Simulation summary

Compound & Symmetry & Functional & Remark & ω_max(Γ) [cm-1] \\
\hline
BeZn₂SSe₂ & Imm2 & PET-OMat-S+D3(BJ) (machine-learned potential) & without LO-TO splitting & 534 \\